DFT results

When the (100) facet of YMnFeGe₂ in I-4m2, tetragonal (slab thickness = 5.8 Å) is calculated with hybrid DFT (HSE06), the magnetization M is 1.19 μB per atom. When LiEuO₂ in Pnma, orthorhombic is calculated with DFT (r2SCAN), the magnetization M is 1.50 μB per atom. When Na2NiCrF7 in Imma is calculated with DFT (r2SCAN), the magnetization M is 0.45 μB per atom. We ran hybrid DFT (HSE06) on the (001) surface of K2IrCl2Br4 in C2/m (11.7 Å film) and found that its magnetization M is 0.11 μB per atom. We ran DFT (LDA) on a thin (001)-oriented layer of Y₆Ru₅Ag (t_film ≈ 7 Å, surface ∥ parent {110}_cubic, outermost Ru → Fe) and found that its magnetization M is 0.60 μB per atom. We ran vdW-DF2 on the (010) facet of double perovskite Ca₂FeReO₆ (slab thickness = 11.1 Å) (remark: doubtful) and found that its magnetization M is 0.30 μB per atom. When ZnCuMo₂O₈ in P-1, triclinic is calculated with hybrid DFT (HSE06), the magnetization M is 0.08 μB per atom. We ran DFT (r2SCAN) on the (100) surface of MnAlGe in Pnma (12.4 Å film) and found that its magnetization M is 0.86 μB per atom. When the (0001) facet of Fe₂Al in P-3m1, trigonal (slab thickness = 7.6 Å) is calculated with DFT (r2SCAN), the magnetization M is 1.73 μB per atom. We ran hybrid DFT (HSE06) on the (001) facet of CrPd₃Au in C2/c, monoclinic (slab thickness = 4.5 Å) (remark: not the ground state) and found that its magnetization M is 0.80 μB per atom. When the (11-20) facet of Rb₂NaMnH₆ in P-3m1, trigonal (slab thickness = 5.9 Å) is calculated with rev-vdW-DF2, the magnetization M is 0.20 μB per atom. We ran DFT (r2SCAN) on FeIr5In4 in P4/mmm and found that its magnetization M is 0.44 μB per atom. We ran hybrid DFT (HSE06) on EuIn₂Ir₄Ge₄ in I-42m, tetragonal and found that its magnetization M is 0.64 μB per atom. When the (110) surface of Mn3Fe4 in C2/m (3.8 Å film) is calculated with DFT (r2SCAN), the magnetization M is 3.16 μB per atom. When the (100) facet of TaCo₂Ni in I-4m2, tetragonal (slab thickness = 3.6 Å) is calculated with hybrid DFT (HSE06), the magnetization M is 0.75 μB per atom. We ran hybrid DFT (HSE06) on the (100) surface of Fe7Ir in I4/mmm (10.1 Å film) and found that its magnetization M is 2.72 μB per atom. We ran DFT (r2SCAN) on the (100) facet of NpAsTe in P4/nmm, tetragonal (slab thickness = 8.1 Å) (remark: doubtful: the cell isn't fully relaxed) and found that its magnetization M is 1.30 μB per atom. We ran hybrid DFT (HSE06) on a (110) film of GdCu2In (about 9 Å thick, with Hf for the outermost Gd) and found that its magnetization M is 0.92 μB per atom. When PdFeCu₃Ni₂ in P1, triclinic is calculated with BEEF-vdW, the magnetization M is 0.55 μB per atom. We ran DFT (r2SCAN) on a (010) film of Sc6SiSe5 (about 12 Å thick ({110} on the underlying cubic axes), with Fe for the outermost Sc) and found that its magnetization M is 0.51 μB per atom. When B2 TmAu is calculated with MS1, the magnetization M is 0.80 μB per atom. We ran r2SCAN+rVV10 on the (110) facet of RuIr₄Co₃ in P4/mmm, tetragonal (slab thickness = 7.5 Å) (remark: doubtful) and found that its magnetization M is 0.96 μB per atom. When the (100) facet of MnNi₅ in Cmmm, orthorhombic (slab thickness = 3.5 Å) is calculated with DFT (PBEsol), the magnetization M is 1.21 μB per atom. When V₂TiO₅ in Cmcm, orthorhombic is calculated with r2SCAN+D3(BJ)-ATM, the magnetization M is 0.50 μB per atom. When the (001) surface of Mn2Ni4Zn3 in C2/m (14.7 Å film) is calculated with hybrid DFT (HSE06), the magnetization M is 1.06 μB per atom. When the (100) facet of Pu₂Rh₂In in P4/mbm, tetragonal (slab thickness = 7.4 Å) is calculated with DFT (LDA), the magnetization M is 2.02 μB per atom. When Ag₁₄MnAu in P-1, triclinic is calculated with DFT (r2SCAN), the magnetization M is 0.28 μB per atom. When a (100) film of Ti2NbC (about 10 Å thick (on the ordered crystal's own axes), with Cr for the outermost Ti) is calculated with HSE12s, the magnetization M is 0.43 μB per atom. We ran DFT (r2SCAN) on CoInAgCu₂ in Cmcm, orthorhombic and found that its magnetization M is 0.37 μB per atom. We ran DFT (PBEsol) on a thin (110)-oriented layer of NaBa₂RuO₆ (≈12-Å-thick layer) and found that its magnetization M is 0.08 μB per atom. We ran r2SCAN+rVV10 on Sr₂IrNiO₆ in I4/m, tetragonal and found that its magnetization M is 0.50 μB per atom. We ran HSEsol on the (10-10) facet of Fe₂Co₂PtNi in P-3m1, trigonal (slab thickness = 10.5 Å) and found that its magnetization M is 1.94 μB per atom.